Relaxed structures from a DFT study of these cases:
- B on Si's site with added H near the interface of SiO2 on Si(001) (model 2)
- B on Si's site near the interface of SiO2 on Si(001) (model 2)

They can include metastable forms and reference structures, such as a clean host or a free molecule. Learned potentials proposed many of the starting structures, and made any amorphous part.

A periodic cell (BH6O84Si166, charge -1), relaxed in r2SCAN:
257
Lattice="12.1738 0 0 0 12.1738 0 0.0833 -0.0539 29.9199" pbc="T T T"
H 12.121 8.201 0.058
Si 9.065 6.96 0.196
Si 7.025 10.759 0.543
Si 4.102 5.262 0.669
O 7.851 7.945 0.655
Si 0.93 0.423 0.819
O 8.603 5.585 0.917
H 3.52 1.247 1.123
Si 10.052 3.024 1.092
O 3.856 6.813 1.058
Si 11.159 7.771 1.089
O 2.04 11.437 1.144
Si 4.907 1.772 1.225
Si 0.015 4.11 1.227
Si 10.905 11.659 1.262
Si 7.314 8.852 1.938
O 2.978 9.117 1.885
Si 6.142 0.066 2.218
Si 8.729 4.612 2.233
Si 1.128 2.349 2.302
Si 4.734 3.774 2.372
Si 3.533 7.667 2.417
Si 9.915 1.167 2.484
Si 12.049 6.086 2.464
Si 10.987 9.67 2.467
Si 2.506 10.581 2.46
Si 6.734 4.295 3.538
Si 5.581 8.02 3.506
Si 7.923 0.681 3.641
Si 9.025 9.207 3.623
Si 4.346 11.514 3.621
Si 2.952 3.025 3.684
Si 1.788 6.697 3.709
Si 10.266 5.482 3.824
Si 0.627 10.244 3.834
Si 11.64 1.831 3.88
Si 6.124 6.15 4.899
Si 3.671 1.184 4.983
Si 7.302 2.499 4.997
Si 4.934 9.733 5.022
Si 8.486 11.015 5.023
Si 2.384 4.86 5.056
Si 9.635 7.373 5.052
Si 0.039 12.127 5.142
Si 10.965 3.677 5.161
Si 1.214 8.453 5.174
Si 4.284 5.508 6.31
Si 1.888 0.587 6.429
Si 5.479 1.852 6.359
Si 9.106 3.057 6.433
Si 7.851 6.728 6.41
Si 11.495 7.918 6.446
Si 3.094 9.12 6.41
Si 6.7 10.382 6.412
Si 10.323 11.567 6.42
Si 0.608 4.294 6.492
Si 6.086 0.031 7.749
Si 4.873 3.69 7.718
Si 9.721 1.222 7.783
Si 1.24 2.423 7.782
Si 8.495 4.898 7.77
Si 12.138 6.116 7.825
Si 3.673 7.3 7.751
Si 7.283 8.557 7.778
Si 10.933 9.76 7.802
Si 2.479 10.945 7.791
Si 7.897 0.612 9.135
Si 11.573 1.806 9.135
Si 3.057 3.079 9.12
Si 6.68 4.275 9.127
Si 1.827 6.746 9.13
Si 5.462 7.947 9.132
Si 9.107 9.146 9.149
Si 0.616 10.374 9.139
Si 4.289 11.593 9.142
Si 10.313 5.49 9.161
Si 12.191 0.003 10.548
Si 3.661 1.245 10.489
Si 7.247 2.42 10.488
Si 10.936 3.633 10.473
Si 2.43 4.912 10.474
Si 6.095 6.129 10.467
Si 9.736 7.34 10.512
Si 1.222 8.569 10.518
Si 4.877 9.773 10.513
Si 8.522 10.976 10.515
Si 9.098 2.979 11.8
Si 0.581 4.301 11.81
Si 4.28 5.521 11.814
Si 7.902 6.753 11.847
Si 1.865 0.66 11.89
Si 5.432 1.846 11.91
Si 11.559 7.961 11.883
Si 3.042 9.209 11.878
Si 6.701 10.39 11.878
Si 10.356 11.524 11.909
Si 8.46 4.832 13.069
Si 9.708 1.18 13.22
Si 1.278 2.539 13.187
Si 4.806 3.711 13.232
Si 12.138 6.112 13.187
Si 3.662 7.346 13.152
Si 7.374 8.607 13.247
Si 6.022 -0.004 13.277
Si 2.461 11.02 13.303
Si 10.985 9.73 13.359
Si 11.601 1.868 14.438
Si 10.224 5.422 14.429
Si 6.706 4.263 14.508
Si 1.877 6.609 14.479
Si 5.509 7.976 14.491
Si 7.869 0.543 14.603
Si 2.955 3.37 14.66
Si 0.663 10.415 14.707
Si 9.163 9.104 14.773
Si 4.244 11.595 14.761
B 2.417 5.09 15.699
Si 11.022 3.677 15.789
Si 6.219 6.165 15.794
Si 3.618 1.441 15.921
Si 7.401 2.461 15.876
Si 9.295 6.982 15.94
Si 1.33 8.449 15.877
Si 12.176 0.191 15.959
Si 4.87 9.609 16.087
Si 8.509 10.984 16.132
O 7.737 6.582 16.455
O 12.105 8.084 16.681
Si 0.633 4.826 16.839
Si 3.969 5.963 16.86
Si 10.139 0.256 17.19
Si 5.524 2.031 17.198
Si 9.404 2.605 17.168
Si 1.734 1.109 17.294
Si 11.315 6.791 17.303
Si 3.266 8.241 17.271
Si 6.745 10.004 17.504
O 5.27 3.381 18.067
H 2.1 0.087 18.307
O 5.938 0.897 18.288
Si 1.342 3.237 18.398
Si 4.186 4.458 18.617
O 9.197 3.339 18.651
O 10.486 9.856 18.752
O 11.037 7.187 18.871
O 3.044 8.523 18.893
O 2.807 3.674 18.99
Si 5.976 11.62 18.98
Si 10.642 11.418 19.212
O 6.274 7.1 19.45
Si 7.15 8.487 19.38
Si 10.3 8.458 19.549
O 4.5 11.313 19.588
O 0.363 3.08 19.692
O 8.722 8.14 19.659
O 12.144 11.669 19.809
O 4.798 4.98 20.026
Si 8.941 3.112 20.232
O 6.983 11.646 20.256
O 8.058 1.785 20.44
O 9.618 11.766 20.436
Si 2.97 8.326 20.496
Si 5.383 6.359 20.603
H 6.666 9.247 20.553
O 2.374 0.045 20.817
Si 8.217 0.251 20.924
O 8.201 4.373 20.935
O 1.479 7.862 20.935
O 10.319 2.851 21.024
O 4.126 7.305 21.015
O 11.049 8.717 20.957
Si 3.669 11.254 20.963
Si 11.92 2.805 21.144
Si 0.79 12.127 21.131
O 3.208 9.738 21.235
O 0.241 1.366 21.672
Si 0.063 7.924 21.717
O 11.696 6.409 21.832
O 6.314 5.939 21.878
O 4.589 11.697 22.215
O 0.165 3.886 22.258
Si 7.326 4.726 22.259
O 0.637 11.047 22.303
H 8.152 0.149 22.386
O 6.566 3.365 22.73
Si 12.012 5.298 22.943
O 0.174 8.661 23.168
O 8.245 5.176 23.528
Si 12.229 10.233 23.547
O 1.143 5.806 23.732
Si 4.598 -0.01 23.753
O 4.942 1.56 23.764
O 10.703 10.733 23.786
O 10.811 5.269 24.009
Si 6.101 2.618 24.087
O 3.14 11.893 24.401
Si 9.409 4.768 24.584
O 5.707 11.393 24.629
O 9.537 3.157 24.724
O 7.319 1.826 24.825
O 8.203 10.624 24.771
O 0.947 10.518 24.879
O 3.236 5.206 25.009
O 5.606 6.348 24.953
O 6.309 8.876 24.956
Si 9.722 11.083 25.021
O 5.497 3.737 25.076
O 9.658 0.524 25.236
Si 1.654 5.408 25.193
Si 6.723 10.387 25.349
Si 8.822 1.9 25.438
Si 4.745 5.087 25.491
Si 2.379 10.981 25.487
O 0.969 3.985 25.614
Si 6.033 7.597 25.883
O 3.292 9.704 25.885
O 9.167 5.456 26.038
O 1.299 6.623 26.209
O 10.301 10.174 26.225
O 2.913 2.471 26.559
O 7.362 7.246 26.733
O 0.45 1.563 26.818
Si 1.375 2.919 26.772
O 4.837 7.903 26.928
O 2.156 11.77 26.88
O 8.755 2.228 27.019
O 6.672 10.539 26.981
O 4.731 5.155 27.108
H 3.62 2.651 27.188
Si 8.27 6.021 27.263
Si 3.721 9.001 27.288
O 12.016 8.504 27.494
Si 1.091 7.436 27.597
Si 11.127 9.878 27.57
Si 0.904 0.237 27.669
O 7.304 4.809 27.763
O 12.009 11.212 27.843
O 2.42 8.307 27.948
O 5.426 2.92 28.085
O 1.136 3.698 28.152
Si 5.767 4.512 28.153
O 5.5 0.298 28.265
O 4.417 10.058 28.313
Si 5.833 10.871 28.358
O 9.285 0.161 28.495
Si 8.87 1.727 28.535
O 9.152 6.59 28.506
O 0.909 6.284 28.739
O 10.006 9.795 28.763
Si 5.857 1.676 29.048
O 1.271 0.749 29.165
O 7.452 1.822 29.3
Si 1.303 4.794 29.307
O 9.867 2.662 29.398
O 5.483 5.141 29.605
Si 9.392 11.103 29.587
O 2.877 4.732 29.751

A periodic cell (BH6O84Si166, charge -1), relaxed in r2SCAN:
257
Lattice="12.1738 0 0 0 12.1738 0 0.0833 -0.0539 29.9199" pbc="T T T"
H 12.112 8.181 0.06
Si 9.06 6.945 0.208
Si 7.023 10.746 0.55
Si 4.105 5.25 0.671
O 7.845 7.93 0.665
Si 0.929 0.411 0.828
O 8.598 5.57 0.929
H 3.519 1.232 1.123
Si 10.055 3.01 1.101
O 3.864 6.801 1.063
Si 11.155 7.754 1.097
O 2.039 11.422 1.149
Si 4.905 1.758 1.228
Si 0.019 4.097 1.226
Si 10.903 11.644 1.269
Si 7.312 8.838 1.948
O 2.98 9.1 1.89
Si 6.141 0.052 2.223
Si 8.729 4.593 2.242
Si 1.128 2.336 2.309
Si 4.733 3.759 2.375
Si 3.536 7.651 2.422
Si 9.915 1.151 2.492
Si 12.05 6.068 2.47
Si 10.987 9.654 2.474
Si 2.507 10.564 2.464
Si 6.734 4.272 3.546
Si 5.582 8 3.517
Si 7.923 0.66 3.648
Si 9.026 9.186 3.631
Si 4.347 11.495 3.628
Si 2.954 3.006 3.69
Si 1.792 6.677 3.713
Si 10.269 5.461 3.832
Si 0.63 10.223 3.839
Si 11.641 1.813 3.888
Si 6.124 6.126 4.909
Si 3.673 1.163 4.989
Si 7.301 2.476 5.006
Si 4.936 9.713 5.031
Si 8.486 10.992 5.031
Si 2.386 4.839 5.063
Si 9.635 7.35 5.061
Si 0.042 12.106 5.145
Si 10.965 3.656 5.171
Si 1.218 8.431 5.18
Si 4.286 5.478 6.323
Si 1.89 0.562 6.434
Si 5.48 1.826 6.369
Si 9.106 3.033 6.442
Si 7.851 6.701 6.419
Si 3.099 9.092 6.419
Si 6.702 10.357 6.423
Si 10.328 11.539 6.423
Si 0.612 4.27 6.5
Si 11.499 7.89 6.451
Si 4.875 3.658 7.734
Si 6.087 0.005 7.761
Si 9.728 1.193 7.784
Si 1.245 2.398 7.787
Si 8.494 4.871 7.782
Si 12.14 6.09 7.834
Si 3.677 7.27 7.763
Si 7.28 8.527 7.788
Si 10.938 9.731 7.804
Si 2.48 10.918 7.794
Si 7.906 0.587 9.137
Si 11.579 1.776 9.136
Si 3.061 3.039 9.136
Si 6.68 4.248 9.145
Si 1.831 6.713 9.142
Si 9.112 9.111 9.149
Si 0.622 10.338 9.143
Si 10.316 5.459 9.17
Si 5.463 7.914 9.152
Si 4.286 11.561 9.151
Si 3.662 1.201 10.512
Si 7.266 2.392 10.499
Si 10.942 3.598 10.477
Si 2.437 4.875 10.483
Si 6.096 6.098 10.496
Si 9.739 7.309 10.521
Si 1.226 8.535 10.529
Si 4.861 9.74 10.527
Si 8.519 10.941 10.506
Si 12.199 12.144 10.543
Si 9.113 2.958 11.823
Si 0.59 4.248 11.812
Si 4.273 5.488 11.841
Si 1.863 0.592 11.915
Si 5.453 1.806 11.908
Si 7.914 6.723 11.87
Si 11.565 7.918 11.891
Si 3.034 9.163 11.911
Si 6.694 10.362 11.866
Si 10.358 11.492 11.883
Si 8.504 4.817 13.11
Si 9.712 1.129 13.213
Si 1.286 2.481 13.19
Si 4.849 3.669 13.227
Si 12.164 6.063 13.186
Si 3.645 7.302 13.201
Si 7.347 8.59 13.242
Si 10.974 9.708 13.334
Si 6.022 12.127 13.279
Si 2.428 10.949 13.362
Si 11.606 1.789 14.434
Si 6.729 4.266 14.523
Si 10.281 5.409 14.477
Si 1.862 6.535 14.528
Si 5.504 7.949 14.519
Si 7.87 0.52 14.599
Si 3.007 3.284 14.633
Si 9.137 9.137 14.728
Si 0.6 10.316 14.765
Si 4.249 11.539 14.77
B 2.504 4.985 15.672
Si 11.074 3.607 15.776
Si 6.286 6.173 15.829
Si 3.65 1.376 15.936
Si 7.424 2.453 15.851
Si 9.374 7.071 15.902
Si 12.165 0.13 15.994
Si 1.142 8.309 15.965
Si 4.827 9.56 16.118
Si 8.495 10.983 16.151
O 7.825 6.624 16.445
Si 0.853 4.514 16.773
Si 3.991 5.896 16.875
Si 11.5 7.219 17.144
Si 10.116 0.293 17.218
Si 5.571 2.006 17.19
Si 9.408 2.629 17.156
Si 1.806 0.892 17.328
Si 3.18 8.162 17.269
O 0.078 5.811 17.481
Si 6.737 9.96 17.521
O 5.353 3.358 18.072
H 2.191 11.919 18.193
O 6 0.86 18.258
Si 1.482 3.006 18.427
O 9.156 3.383 18.624
Si 4.233 4.389 18.644
O 11.306 7.84 18.634
O 3.015 8.474 18.889
O 2.919 3.508 19.047
O 10.069 10.123 19.015
Si 6.026 11.606 18.994
Si 10.544 11.636 19.343
Si 7.238 8.426 19.36
O 6.248 7.125 19.479
O 8.799 7.928 19.512
Si 10.262 8.624 19.553
O 4.548 11.341 19.618
O 0.414 3.016 19.666
O 12.104 11.697 19.838
O 4.832 4.963 20.039
Si 8.918 3.198 20.214
O 7.071 11.684 20.241
O 7.936 1.945 20.47
Si 2.939 8.314 20.494
O 9.666 -0.028 20.616
Si 5.365 6.361 20.621
H 6.938 9.227 20.57
O 2.367 0.043 20.798
O 1.44 7.898 20.947
Si 8.155 0.431 20.989
O 10.319 2.881 20.951
O 8.241 4.479 20.952
O 4.079 7.275 21.02
O 10.987 8.746 20.991
Si 3.669 11.257 20.961
Si 0.786 -0.029 21.147
Si 11.918 2.808 21.109
O 3.215 9.734 21.202
O 0.236 1.384 21.692
Si 12.195 7.954 21.723
O 11.663 6.436 21.829
O 6.297 5.968 21.904
O 0.151 3.915 22.202
O 4.568 11.684 22.232
Si 7.337 4.774 22.274
O 0.653 11.059 22.316
H 7.983 0.325 22.442
O 6.597 3.397 22.735
Si 12.001 5.31 22.92
O 0.147 8.679 23.179
O 8.243 5.22 23.555
Si 12.229 10.253 23.559
O 4.962 1.568 23.732
O 1.136 5.803 23.712
Si 4.6 0.002 23.761
O 10.708 10.767 23.793
O 10.815 5.263 24.003
Si 6.107 2.636 24.078
O 3.145 11.925 24.426
Si 9.412 4.784 24.593
O 5.707 11.404 24.639
O 9.524 3.171 24.73
O 7.31 1.845 24.841
O 8.202 10.635 24.771
O 0.954 10.53 24.888
O 3.227 5.232 25.008
O 5.608 6.351 24.956
O 6.313 8.881 24.955
Si 9.72 11.099 25.027
O 5.473 3.742 25.061
O 9.649 0.538 25.248
Si 1.64 5.411 25.179
Si 8.814 1.914 25.449
Si 6.723 10.392 25.352
Si 4.734 5.096 25.489
Si 2.385 10.995 25.498
O 0.97 3.982 25.601
Si 6.038 7.601 25.883
O 3.301 9.716 25.883
O 9.186 5.466 26.052
O 1.269 6.622 26.197
O 10.299 10.181 26.225
O 2.916 2.472 26.545
O 7.368 7.251 26.733
O 0.454 1.562 26.821
Si 1.378 2.919 26.762
O 4.84 7.905 26.925
O 2.159 11.768 26.899
O 8.756 2.236 27.03
O 6.673 10.534 26.985
O 4.722 5.149 27.107
H 3.623 2.646 27.175
Si 8.27 6.023 27.267
Si 3.722 9.002 27.284
O 12.011 8.506 27.496
Si 1.084 7.433 27.588
Si 11.123 9.88 27.57
Si 0.902 0.238 27.678
O 7.297 4.809 27.75
O 12.005 11.214 27.847
O 2.417 8.301 27.93
O 5.426 2.912 28.082
O 1.144 3.701 28.142
Si 5.763 4.506 28.147
O 5.504 0.291 28.269
O 4.415 10.053 28.317
Si 5.833 10.864 28.362
O 9.278 0.156 28.503
Si 8.868 1.724 28.544
O 9.145 6.581 28.518
O 0.914 6.282 28.734
O 10.001 9.792 28.762
Si 5.856 1.672 29.05
O 1.264 0.747 29.176
O 7.45 1.823 29.307
Si 1.305 4.79 29.303
O 9.87 2.652 29.407
O 5.483 5.128 29.604
Si 9.388 11.096 29.591
O 2.877 4.726 29.755

A periodic cell (BH6O84Si166, charge -1), relaxed in r2SCAN:
257
Lattice="12.1738 0 0 0 12.1738 0 0.0833 -0.0539 29.9199" pbc="T T T"
H 12.087 8.187 0.065
Si 9.042 6.963 0.233
Si 7.006 10.757 0.553
Si 4.068 5.253 0.683
O 7.823 7.948 0.676
Si 0.912 0.419 0.821
O 8.572 5.589 0.948
H 3.501 1.234 1.125
Si 10.028 3.021 1.1
O 3.816 6.803 1.069
Si 11.137 7.769 1.11
Si 4.885 1.764 1.233
Si 12.165 4.109 1.234
O 2.019 11.432 1.152
Si 10.886 11.655 1.266
O 2.951 9.109 1.894
Si 7.287 8.855 1.957
Si 6.122 0.061 2.228
Si 1.105 2.345 2.306
Si 8.705 4.601 2.251
Si 4.707 3.764 2.381
Si 3.505 7.66 2.427
Si 9.893 1.161 2.49
Si 12.026 6.079 2.479
Si 10.965 9.671 2.479
Si 2.484 10.575 2.468
Si 6.708 4.28 3.547
Si 5.555 8.01 3.515
Si 9.003 9.203 3.636
Si 4.325 11.504 3.629
Si 7.904 0.673 3.65
Si 2.926 3.014 3.692
Si 1.764 6.69 3.721
Si 10.244 5.472 3.838
Si 0.606 10.24 3.843
Si 11.619 1.824 3.886
Si 6.096 6.135 4.904
Si 3.647 1.172 4.989
Si 7.279 2.488 5.007
Si 4.911 9.723 5.03
Si 8.464 11.007 5.036
Si 2.359 4.849 5.062
Si 9.611 7.365 5.063
Si 0.018 12.121 5.15
Si 10.944 3.667 5.173
Si 1.19 8.447 5.183
Si 4.257 5.492 6.317
Si 1.866 0.576 6.438
Si 5.455 1.84 6.364
Si 9.085 3.047 6.443
Si 7.823 6.71 6.411
Si 3.071 9.111 6.417
Si 6.676 10.369 6.422
Si 10.304 11.556 6.428
Si 0.588 4.285 6.502
Si 11.473 7.909 6.455
Si 4.845 3.673 7.724
Si 6.057 0.021 7.755
Si 9.704 1.21 7.789
Si 1.222 2.414 7.789
Si 8.472 4.888 7.779
Si 12.116 6.108 7.834
Si 3.644 7.287 7.753
Si 7.253 8.533 7.778
Si 10.914 9.75 7.811
Si 2.458 10.934 7.798
Si 7.875 0.597 9.13
Si 11.557 1.794 9.139
Si 3.036 3.059 9.136
Si 6.65 4.266 9.127
Si 1.806 6.735 9.141
Si 5.427 7.938 9.133
Si 9.084 9.11 9.14
Si 10.293 5.479 9.17
Si 0.602 10.359 9.151
Si 4.26 11.59 9.154
Si 3.625 1.228 10.523
Si 7.219 2.407 10.477
Si 10.92 3.62 10.476
Si 2.415 4.898 10.478
Si 6.064 6.123 10.466
Si 9.729 7.326 10.532
Si 1.207 8.556 10.537
Si 4.839 9.764 10.515
Si 8.481 10.935 10.483
Si 12.183 -0.006 10.551
Si 9.07 2.964 11.782
Si 0.573 4.274 11.81
Si 4.255 5.52 11.826
Si 7.872 6.748 11.838
Si 10.33 11.46 11.839
Si 5.416 1.84 11.915
Si 11.562 7.932 11.919
Si 3.018 9.211 11.905
Si 6.665 10.376 11.866
Si 1.832 0.641 11.95
Si 8.438 4.827 13.049
Si 9.632 1.087 13.115
Si 1.238 2.539 13.234
Si 4.804 3.713 13.235
Si 12.187 6.075 13.213
Si 3.662 7.353 13.169
Si 7.352 8.607 13.241
Si 5.966 12.143 13.268
Si 10.982 9.734 13.356
Si 2.403 10.983 13.38
Si 11.486 1.749 14.331
Si 10.214 5.437 14.388
Si 6.703 4.286 14.52
Si 1.917 6.605 14.531
Si 5.514 7.976 14.517
Si 7.835 0.498 14.55
Si 2.976 3.374 14.683
Si 9.151 9.14 14.736
Si 0.597 10.37 14.816
Si 4.209 11.589 14.796
Si 10.752 3.526 15.621
B 2.634 5.136 15.726
Si 7.335 2.405 15.795
Si 6.35 6.213 15.835
Si 9.448 7.059 15.884
Si 12.129 0.23 15.996
Si 3.583 1.449 15.957
Si 1.192 8.344 15.995
Si 4.843 9.6 16.116
Si 8.485 10.992 16.119
O 0.05 3.801 16.256
O 7.892 6.643 16.442
Si 4.119 5.989 16.904
Si 1.018 4.94 16.957
Si 11.708 6.973 17.078
Si 10.073 0.287 17.199
Si 5.521 2.006 17.18
Si 9.248 2.567 17.151
Si 1.7 1.194 17.342
Si 3.235 8.209 17.301
Si 6.759 10.002 17.509
O 5.453 3.405 18.013
H 2.068 0.117 18.299
O 5.906 0.877 18.286
Si 1.591 3.34 18.575
O 9.046 3.343 18.612
Si 4.4 4.463 18.649
O 11.493 7.432 18.655
O 10.561 9.947 18.714
O 3.046 8.495 18.925
Si 5.97 11.609 18.992
O 3.104 3.6 19.139
Si 10.625 11.496 19.223
O 8.983 7.945 19.283
Si 7.433 8.49 19.304
Si 10.511 8.478 19.381
O 6.403 7.237 19.512
O 4.498 11.265 19.594
O 12.12 11.79 19.809
O 0.625 3.257 19.882
O 5.087 5.012 20.009
Si 8.952 3.102 20.21
O 6.945 11.68 20.287
O 8.066 1.796 20.513
Si 3.01 8.287 20.526
H 7.316 9.291 20.541
O 9.587 11.749 20.456
Si 5.532 6.425 20.622
O 2.381 0.016 20.817
O 10.414 2.781 20.8
O 11.118 8.68 20.866
Si 8.197 0.248 20.961
O 8.314 4.369 21.003
O 4.202 7.284 21.006
O 1.541 7.788 20.998
Si 3.674 11.224 20.975
Si 0.798 -0.018 21.137
Si 11.97 2.833 21.181
O 3.227 9.705 21.264
O 0.303 1.4 21.715
Si 0.087 7.899 21.705
O 11.684 6.396 21.848
O 6.45 6.019 21.909
O 4.589 11.684 22.224
Si 7.393 4.75 22.29
O 0.608 11.042 22.27
H 8.134 0.118 22.419
O 12.154 3.859 22.401
O 6.561 3.419 22.725
Si 11.973 5.326 23.007
O 0.149 8.663 23.144
Si 12.218 10.235 23.526
O 8.277 5.163 23.591
O 4.983 1.561 23.746
O 1.156 5.796 23.729
Si 4.611 -0.004 23.756
O 10.696 10.737 23.782
Si 6.123 2.64 24.074
O 10.818 5.391 24.122
O 3.15 11.919 24.409
O 5.707 11.393 24.642
Si 9.439 4.789 24.657
O 7.369 1.871 24.787
O 9.615 3.178 24.772
O 0.953 10.525 24.846
O 8.202 10.643 24.784
O 3.244 5.205 25.012
O 5.616 6.344 24.961
O 6.326 8.873 24.97
Si 9.726 11.093 25.024
O 5.5 3.729 25.086
O 9.678 0.535 25.239
Si 1.661 5.404 25.196
Si 8.855 1.919 25.441
Si 6.726 10.389 25.362
Si 4.752 5.084 25.498
Si 2.375 10.992 25.475
O 0.977 3.982 25.616
Si 6.032 7.596 25.894
O 3.285 9.712 25.875
O 9.159 5.445 26.112
O 1.297 6.62 26.211
O 10.304 10.177 26.223
O 2.901 2.463 26.595
O 0.437 1.561 26.821
Si 1.362 2.917 26.783
O 7.344 7.241 26.767
O 4.82 7.904 26.918
O 2.138 11.766 26.873
O 8.741 2.224 27.023
O 6.669 10.538 26.994
O 4.729 5.156 27.115
H 3.61 2.664 27.216
Si 8.249 6.021 27.314
Si 3.708 9.006 27.279
O 12.004 8.501 27.496
Si 1.082 7.435 27.596
Si 11.117 9.876 27.574
Si 0.893 0.234 27.671
O 7.288 4.806 27.812
O 2.407 8.313 27.941
O 11.999 11.209 27.852
O 5.401 2.919 28.101
O 1.099 3.7 28.157
Si 5.746 4.51 28.175
O 5.486 0.296 28.269
O 4.404 10.058 28.308
Si 5.82 10.87 28.365
O 9.266 0.158 28.501
Si 8.852 1.725 28.541
O 9.135 6.599 28.546
O 0.9 6.288 28.742
O 9.99 9.794 28.762
Si 5.838 1.672 29.057
O 1.261 0.744 29.168
O 7.433 1.821 29.303
Si 1.277 4.793 29.312
O 9.848 2.659 29.405
O 5.451 5.14 29.623
Si 9.374 11.098 29.59
O 2.851 4.718 29.757
